Relaxed structures from a DFT study of In on Cd's site at the Cd core of the 30° Shockley partial in CdTe (F-43m)

They can include metastable forms and reference structures, such as a clean host or a free molecule. Learned potentials proposed many of the starting structures, and made any amorphous part.

The defect in the dipole's cell (Cd287InTe288, net moment 1 μB), relaxed in r2SCAN:
576
Lattice="24.8616 -22.7179 1.0841 23.4425 22.7179 -1.3517 0 0 18.5481" pbc="T T T"
Cd 33.185 11.885 -0.674
Cd 30.517 8.094 -0.575
Te 30.519 10.908 -0.553
Cd 17.085 11.751 -0.552
Te 19.811 7.055 -0.49
Te 27.879 7.098 -0.457
Cd 22.481 8.002 -0.452
Te 22.477 10.845 -0.489
Cd 25.149 11.807 -0.492
Te 17.124 14.615 -0.55
Te 25.173 14.643 -0.464
Cd 19.814 15.552 -0.473
Cd 27.849 15.62 -0.507
Te 19.881 18.404 -0.391
Te 27.897 18.45 -0.421
Cd 22.576 19.372 -0.373
Te 30.88 -0.515 -0.13
Cd 17.449 0.373 -0.054
Cd 25.518 0.463 -0.138
Cd 33.502 0.469 -0.109
Te 20.357 -4.252 0.128
Cd 31.103 -3.365 0.111
Cd 23.014 -3.314 0.061
Te 36.624 -4.22 0.211
Te 17.766 -8.036 0.343
Cd 36.602 -7.107 0.328
Cd 15.047 -3.245 0.344
Cd 12.421 -7.07 0.612
Cd 39.334 -3.397 0.608
Te 9.74 -8.025 0.729
Te 12.401 -4.277 0.689
Cd 7.136 -3.277 0.847
Te 39.601 -0.514 0.903
Te 47.589 -0.5 0.853
Cd 44.944 0.467 0.913
Te 7.233 -0.446 0.962
Cd 4.598 0.503 1.085
Te 4.871 3.335 1.325
Cd 7.594 4.254 1.336
Cd 39.96 4.377 1.318
Te 7.654 7.107 1.441
Te 39.927 7.178 1.403
Cd 37.245 0.746 1.562
Te 13.118 3.176 1.616
Te 37.251 3.505 1.625
Cd 10.372 7.975 1.554
Cd 34.575 8.15 1.619
Te 34.53 10.951 1.64
Cd 13.07 11.777 1.644
Te 15.762 7.031 1.735
Cd 15.776 4.164 1.784
Te 31.889 7.176 1.782
Cd 18.438 7.972 1.821
Te 18.443 10.83 1.774
Te 26.501 10.872 1.828
Cd 21.121 11.775 1.828
Cd 29.165 11.847 1.772
Te 21.155 14.623 1.846
Te 29.181 14.671 1.805
Te 21.264 3.298 1.936
In 31.942 4.317 1.875
Te 23.854 7.08 1.876
Cd 26.511 8.042 1.861
Cd 23.837 15.583 1.858
Te 23.896 18.424 1.94
Cd 26.581 19.405 1.905
Cd 13.596 0.307 1.986
Te 29.289 3.283 1.963
Cd 23.922 4.242 1.969
Te 26.878 -0.486 2.195
Te 34.885 -0.511 2.222
Cd 29.537 0.423 2.185
Cd 21.509 0.471 2.176
Te 18.874 -0.488 2.26
Cd 24.4 -18.444 2.44
Te 24.382 -4.256 2.384
Te 32.497 -4.271 2.446
Cd 27.049 -3.327 2.377
Te 21.713 -19.422 2.511
Te 24.471 -15.608 2.527
Cd 27.159 -14.658 2.5
Te 27.176 -11.815 2.524
Cd 29.864 -10.889 2.541
Te 21.783 -8.028 2.542
Te 29.851 -8.038 2.497
Cd 24.455 -7.091 2.485
Cd 35.192 -3.392 2.497
Cd 19.009 -3.31 2.453
Cd 19.177 -14.616 2.619
Te 35.245 -11.873 2.623
Cd 21.823 -10.855 2.567
Cd 32.541 -7.137 2.553
Te 16.372 -4.286 2.628
Te 19.145 -11.8 2.664
Te 37.948 -8.064 2.66
Cd 16.424 -7.093 2.671
Cd 13.777 -10.843 2.845
Te 13.755 -8.037 2.913
Cd 40.644 -7.166 2.851
Te 40.702 -4.297 2.925
Cd 43.416 -3.373 3.014
Cd 11.125 -3.275 3.034
Cd 8.412 -7.069 3.057
Te 8.441 -4.253 3.147
Te 43.597 -0.522 3.221
Cd 40.988 0.51 3.229
Te 11.188 -0.473 3.326
Cd 8.579 0.537 3.262
Te 3.266 -0.472 3.396
Cd 0.619 0.482 3.448
Te 41.181 3.315 3.621
Te 8.949 3.345 3.663
Cd 38.597 8.123 3.737
Cd 11.719 4.174 3.864
Te 11.701 7.042 3.897
Te 35.902 7.216 3.935
Cd 35.885 4.424 3.958
Te 14.408 10.822 3.976
Cd 33.184 11.885 3.974
Te 17.211 3.278 4.146
Cd 14.397 7.947 4.05
Cd 30.517 8.088 4.148
Te 22.478 10.85 4.15
Te 30.52 10.903 4.085
Cd 17.09 11.758 4.089
Te 17.126 14.619 4.089
Cd 27.849 15.621 4.131
Te 33.3 3.307 4.22
Cd 19.877 4.219 4.245
Te 19.815 7.066 4.153
Te 27.878 7.092 4.179
Cd 22.486 8.008 4.193
Cd 25.15 11.809 4.151
Te 25.174 14.645 4.173
Cd 19.816 15.554 4.166
Te 19.882 18.405 4.247
Te 27.897 18.452 4.213
Te 25.301 3.293 4.296
Cd 27.938 4.269 4.31
Cd 22.576 19.372 4.266
Te 14.904 -0.505 4.496
Te 22.873 -0.483 4.504
Te 30.885 -0.514 4.524
Cd 25.52 0.462 4.507
Cd 33.51 0.469 4.546
Cd 17.525 0.468 4.582
Cd 28.409 -18.443 4.733
Te 28.42 -4.265 4.706
Cd 23.023 -3.315 4.7
Te 25.71 -19.403 4.753
Cd 20.428 -18.436 4.837
Te 28.489 -15.599 4.816
Cd 31.191 -14.675 4.848
Cd 23.152 -14.649 4.85
Cd 25.833 -10.874 4.842
Te 25.806 -8.034 4.807
Cd 28.485 -7.111 4.809
Te 20.369 -4.262 4.771
Cd 31.101 -3.364 4.752
Te 20.469 -15.608 4.93
Te 23.152 -11.815 4.883
Te 31.213 -11.821 4.862
Cd 33.915 -10.926 4.943
Te 33.916 -8.054 4.88
Cd 20.434 -7.086 4.865
Te 36.623 -4.222 4.851
Cd 15.029 -3.281 4.945
Cd 17.805 -10.858 4.992
Te 17.771 -8.044 4.984
Cd 36.601 -7.109 4.963
Te 15.122 -11.787 5.152
Cd 12.422 -7.08 5.25
Cd 39.333 -3.396 5.245
Te 12.396 -4.278 5.348
Te 9.739 -8.023 5.369
Cd 7.139 -3.282 5.477
Te 39.6 -0.514 5.539
Te 47.586 -0.501 5.492
Te 7.249 -0.449 5.586
Cd 44.941 0.467 5.552
Cd 4.612 0.504 5.72
Cd 12.494 0.302 5.826
Te 4.881 3.335 5.961
Cd 7.61 4.248 5.994
Cd 39.955 4.377 5.957
Te 39.929 7.179 6.042
Te 7.659 7.102 6.087
Cd 37.248 0.75 6.214
Te 13.034 3.166 6.183
Cd 10.382 7.955 6.237
Te 37.25 3.509 6.27
Cd 34.543 8.143 6.269
Te 34.535 10.947 6.279
Cd 13.065 11.782 6.282
Cd 15.744 4.069 6.441
Te 15.739 6.966 6.376
Te 31.904 7.121 6.428
Te 18.434 10.809 6.411
Cd 29.169 11.843 6.413
Te 29.178 14.667 6.442
Cd 31.921 4.306 6.54
Te 23.86 7.077 6.513
Cd 18.406 7.945 6.462
Cd 26.52 8.035 6.507
Te 26.504 10.867 6.465
Cd 21.112 11.763 6.468
Te 21.153 14.614 6.484
Cd 23.834 15.579 6.496
Cd 26.584 19.403 6.543
Te 21.273 3.297 6.578
Te 29.308 3.285 6.608
Cd 23.932 4.239 6.61
Te 23.898 18.421 6.577
Te 26.873 -0.495 6.835
Cd 21.519 0.467 6.81
Cd 29.519 0.454 6.827
Te 18.884 -0.482 6.891
Te 34.895 -0.518 6.874
Te 24.382 -4.258 7.026
Cd 27.05 -3.332 7.017
Te 21.711 -19.422 7.147
Cd 24.397 -18.444 7.076
Cd 27.157 -14.657 7.135
Te 29.85 -8.038 7.132
Cd 24.454 -7.093 7.124
Te 32.499 -4.271 7.082
Cd 35.196 -3.392 7.143
Cd 18.993 -3.308 7.073
Te 24.469 -15.608 7.162
Te 27.174 -11.815 7.16
Cd 21.824 -10.855 7.206
Cd 29.863 -10.888 7.175
Te 21.783 -8.029 7.185
Cd 32.539 -7.135 7.185
Cd 19.178 -14.617 7.258
Te 35.247 -11.886 7.272
Te 19.147 -11.801 7.304
Te 37.946 -8.061 7.298
Cd 16.424 -7.079 7.3
Te 16.358 -4.276 7.258
Cd 13.778 -10.842 7.483
Cd 40.643 -7.164 7.489
Te 13.758 -8.036 7.552
Te 40.7 -4.295 7.563
Cd 8.407 -7.071 7.699
Cd 43.414 -3.372 7.651
Cd 11.085 -3.216 7.665
Te 8.425 -4.258 7.786
Te 43.595 -0.521 7.86
Cd 8.645 0.43 7.901
Cd 40.985 0.508 7.867
Te 3.271 -0.474 8.027
Cd 0.623 0.481 8.082
Te 11.234 -0.486 8.155
Te 8.93 3.282 8.311
Te 41.184 3.314 8.258
Cd 38.595 8.124 8.374
Cd 11.703 4.031 8.523
Te 11.709 6.946 8.55
Cd 35.86 4.421 8.603
Te 35.906 7.215 8.571
Te 14.402 10.81 8.608
Cd 33.179 11.879 8.608
Cd 14.379 7.934 8.673
Te 30.52 10.892 8.722
Cd 17.084 11.751 8.722
Te 17.123 14.614 8.724
Te 17.2 3.226 8.79
Te 33.293 3.312 8.835
Te 19.812 7.054 8.784
Te 27.887 7.087 8.818
Cd 22.483 7.999 8.826
Cd 30.538 8.07 8.752
Te 22.478 10.843 8.786
Cd 25.151 11.804 8.786
Te 25.173 14.642 8.81
Cd 19.814 15.552 8.801
Cd 27.849 15.619 8.769
Te 25.304 3.294 8.938
Cd 19.85 4.203 8.873
Cd 27.95 4.256 8.922
Te 19.881 18.404 8.883
Te 27.896 18.449 8.853
Cd 22.576 19.372 8.901
Te 14.865 -0.557 8.961
Te 22.869 -0.483 9.146
Cd 25.516 0.465 9.143
Te 30.882 -0.515 9.153
Cd 17.449 0.372 9.22
Cd 33.494 0.505 9.167
Te 28.424 -4.268 9.344
Cd 23.014 -3.314 9.336
Te 25.71 -19.403 9.388
Cd 28.408 -18.444 9.364
Te 25.808 -8.036 9.444
Cd 28.488 -7.114 9.446
Te 20.357 -4.252 9.402
Cd 31.103 -3.36 9.386
Cd 20.429 -18.437 9.475
Te 28.484 -15.6 9.451
Cd 23.154 -14.65 9.488
Cd 31.182 -14.67 9.481
Te 23.154 -11.817 9.52
Te 31.21 -11.817 9.498
Cd 25.835 -10.875 9.48
Te 33.914 -8.044 9.516
Cd 20.429 -7.076 9.503
Te 36.628 -4.226 9.494
Te 20.471 -15.609 9.567
Cd 17.805 -10.851 9.629
Cd 33.909 -10.91 9.573
Te 17.767 -8.036 9.618
Cd 36.603 -7.112 9.605
Cd 15.046 -3.246 9.618
Te 15.124 -11.785 9.789
Cd 12.419 -7.072 9.887
Cd 39.336 -3.395 9.884
Te 9.739 -8.029 10.004
Te 12.401 -4.279 9.963
Cd 7.136 -3.277 10.122
Te 47.589 -0.5 10.127
Te 39.595 -0.513 10.177
Te 7.233 -0.446 10.236
Cd 44.944 0.467 10.188
Cd 4.598 0.503 10.359
Te 4.871 3.335 10.599
Cd 7.594 4.253 10.611
Cd 39.958 4.377 10.593
Te 7.653 7.106 10.715
Te 39.931 7.178 10.678
Cd 37.238 0.751 10.839
Cd 10.372 7.974 10.828
Te 13.118 3.176 10.89
Te 37.255 3.509 10.904
Cd 34.538 8.139 10.897
Te 34.534 10.945 10.915
Cd 13.07 11.775 10.919
Te 15.762 7.03 11.009
Te 18.443 10.829 11.047
Cd 29.171 11.841 11.045
Cd 15.776 4.164 11.057
Cd 31.938 4.296 11.141
Te 23.859 7.077 11.15
Te 31.903 7.117 11.058
Cd 18.438 7.971 11.095
Cd 26.523 8.033 11.134
Te 26.505 10.866 11.102
Cd 21.122 11.773 11.101
Te 21.155 14.622 11.12
Te 29.181 14.667 11.079
Cd 23.837 15.583 11.132
Te 21.265 3.298 11.21
Te 29.313 3.29 11.24
Cd 23.926 4.238 11.243
Te 23.896 18.424 11.214
Cd 26.581 19.406 11.179
Cd 13.596 0.306 11.26
Cd 21.508 0.471 11.45
Te 18.873 -0.488 11.534
Te 26.876 -0.494 11.468
Te 34.879 -0.511 11.492
Cd 29.521 0.463 11.453
Cd 24.401 -18.444 11.713
Te 24.382 -4.258 11.658
Te 32.497 -4.272 11.72
Cd 19.009 -3.31 11.727
Cd 27.049 -3.33 11.65
Te 21.714 -19.422 11.785
Te 24.471 -15.608 11.801
Cd 27.159 -14.658 11.774
Te 27.176 -11.815 11.798
Cd 21.824 -10.855 11.841
Cd 29.864 -10.89 11.815
Te 21.783 -8.029 11.816
Te 29.851 -8.039 11.771
Cd 24.455 -7.093 11.759
Cd 32.541 -7.137 11.827
Cd 35.189 -3.384 11.771
Cd 19.178 -14.616 11.894
Te 35.245 -11.874 11.897
Te 19.147 -11.8 11.938
Te 37.95 -8.068 11.936
Cd 16.424 -7.094 11.945
Te 16.372 -4.286 11.902
Cd 13.776 -10.846 12.12
Cd 40.645 -7.166 12.125
Te 13.756 -8.038 12.187
Te 40.704 -4.297 12.2
Cd 8.412 -7.071 12.33
Cd 43.417 -3.373 12.288
Cd 11.124 -3.276 12.308
Te 8.44 -4.254 12.421
Te 43.596 -0.522 12.495
Cd 8.579 0.537 12.536
Cd 40.986 0.51 12.5
Te 11.188 -0.473 12.6
Te 3.266 -0.472 12.67
Cd 0.619 0.482 12.722
Te 8.949 3.345 12.937
Te 41.185 3.314 12.895
Cd 38.595 8.123 13.008
Cd 11.719 4.174 13.138
Cd 35.861 4.421 13.23
Te 11.701 7.042 13.171
Te 35.906 7.215 13.202
Cd 33.18 11.882 13.239
Cd 14.398 7.946 13.324
Te 14.409 10.821 13.252
Te 17.212 3.278 13.42
Te 19.816 7.066 13.427
Cd 30.538 8.073 13.37
Te 22.479 10.849 13.423
Te 30.521 10.894 13.358
Cd 17.09 11.757 13.363
Cd 25.152 11.807 13.42
Te 17.126 14.619 13.363
Te 25.174 14.644 13.446
Cd 19.817 15.553 13.44
Cd 27.85 15.621 13.402
Te 33.293 3.314 13.464
Cd 19.878 4.219 13.518
Cd 27.949 4.258 13.542
Te 27.888 7.089 13.453
Cd 22.488 8.006 13.463
Te 19.883 18.405 13.521
Te 27.897 18.452 13.486
Cd 22.577 19.372 13.54
Te 25.303 3.296 13.573
Te 14.905 -0.505 13.771
Te 22.873 -0.483 13.777
Te 30.88 -0.513 13.784
Cd 25.52 0.467 13.772
Cd 33.493 0.507 13.794
Cd 17.525 0.468 13.856
Te 25.71 -19.402 14.027
Cd 28.409 -18.443 14.007
Te 20.37 -4.262 14.045
Te 28.422 -4.266 13.979
Cd 31.1 -3.357 14.021
Cd 23.024 -3.314 13.973
Cd 20.43 -18.436 14.111
Te 28.489 -15.599 14.09
Cd 31.191 -14.675 14.123
Cd 23.153 -14.649 14.124
Te 31.213 -11.821 14.137
Cd 25.833 -10.874 14.116
Te 25.807 -8.035 14.081
Cd 20.435 -7.085 14.139
Cd 28.486 -7.112 14.082
Te 36.624 -4.223 14.123
Te 20.471 -15.608 14.204
Te 23.153 -11.815 14.157
Cd 33.915 -10.926 14.217
Te 33.916 -8.055 14.154
Cd 36.601 -7.109 14.237
Cd 15.029 -3.281 14.219
Cd 17.807 -10.857 14.266
Te 17.772 -8.043 14.258
Te 15.125 -11.786 14.425
Cd 12.422 -7.081 14.522
Cd 39.334 -3.397 14.518
Te 9.739 -8.024 14.642
Te 12.396 -4.278 14.622
Cd 7.139 -3.282 14.75
Te 39.598 -0.514 14.812
Te 47.585 -0.5 14.766
Cd 44.941 0.467 14.824
Te 7.249 -0.449 14.86
Cd 4.612 0.504 14.994
Cd 12.494 0.302 15.099
Te 4.881 3.335 15.236
Cd 39.957 4.378 15.228
Cd 7.61 4.248 15.268
Te 39.93 7.179 15.314
Te 7.659 7.102 15.361
Cd 37.242 0.75 15.469
Te 13.034 3.166 15.457
Te 37.252 3.508 15.536
Cd 10.382 7.955 15.511
Cd 34.545 8.146 15.522
Te 34.536 10.949 15.549
Cd 13.065 11.783 15.556
Cd 15.744 4.069 15.715
Cd 31.92 4.313 15.741
Te 15.739 6.966 15.651
Te 31.904 7.127 15.689
Cd 18.406 7.946 15.735
Te 18.435 10.809 15.685
Te 26.504 10.869 15.738
Cd 21.112 11.764 15.739
Cd 29.169 11.845 15.676
Te 29.178 14.669 15.715
Te 23.86 7.078 15.786
Cd 26.519 8.038 15.761
Te 21.153 14.614 15.758
Cd 23.834 15.58 15.769
Cd 26.584 19.403 15.816
Te 21.272 3.297 15.853
Te 29.31 3.288 15.87
Cd 23.931 4.24 15.88
Te 23.898 18.421 15.851
Te 26.874 -0.493 16.104
Te 34.881 -0.509 16.121
Cd 21.519 0.468 16.083
Cd 29.52 0.457 16.082
Te 18.884 -0.481 16.166
Te 24.383 -4.257 16.299
Cd 18.993 -3.308 16.347
Cd 27.051 -3.331 16.288
Te 21.712 -19.422 16.422
Cd 24.398 -18.444 16.351
Te 24.469 -15.608 16.437
Cd 27.157 -14.657 16.409
Te 27.175 -11.814 16.434
Cd 29.863 -10.888 16.449
Te 29.851 -8.037 16.406
Cd 24.455 -7.092 16.398
Te 32.497 -4.27 16.353
Cd 35.191 -3.384 16.405
Cd 19.179 -14.616 16.532
Te 35.247 -11.886 16.547
Cd 21.825 -10.855 16.481
Te 21.783 -8.028 16.459
Cd 32.539 -7.134 16.458
Te 16.359 -4.275 16.532
Te 19.147 -11.8 16.578
Te 37.947 -8.061 16.572
Cd 16.424 -7.078 16.573
Cd 13.779 -10.841 16.754
Te 13.759 -8.035 16.825
Cd 40.644 -7.164 16.762
Te 40.701 -4.296 16.836
Cd 43.415 -3.372 16.924
Cd 11.085 -3.215 16.938
Cd 8.408 -7.07 16.97
Te 8.426 -4.257 17.06
Te 43.595 -0.521 17.133
Cd 40.986 0.51 17.137
Cd 8.645 0.43 17.175
Te 3.271 -0.474 17.301
Te 11.234 -0.485 17.429
Cd 0.623 0.481 17.356
Te 41.183 3.314 17.531
Te 8.93 3.282 17.585
Cd 38.598 8.125 17.644
Cd 11.703 4.031 17.797
Te 11.709 6.947 17.824
Te 35.902 7.216 17.834
Cd 35.878 4.425 17.865
Cd 14.379 7.935 17.947
Te 14.402 10.811 17.882
Te 17.2 3.226 18.065
Te 33.289 3.301 18.081
Cd 19.849 4.204 18.146
Te 14.866 -0.556 18.235
Te 25.303 3.295 18.214
Cd 27.937 4.274 18.15
Te 22.87 -0.481 18.42
Cd 28.409 -18.444 18.638
Te 28.422 -4.266 18.618
Te 25.71 -19.403 18.663
Cd 20.429 -18.437 18.749
Te 28.485 -15.599 18.725
Te 25.808 -8.035 18.718
Cd 28.487 -7.112 18.72
Te 20.471 -15.609 18.842
Cd 31.183 -14.669 18.755
Cd 23.154 -14.65 18.762
Te 23.154 -11.817 18.795
Te 31.211 -11.816 18.772
Cd 25.835 -10.874 18.754
Cd 33.909 -10.909 18.847
Te 33.914 -8.042 18.789
Cd 20.429 -7.076 18.777
Cd 17.804 -10.851 18.902
Te 15.122 -11.785 19.062
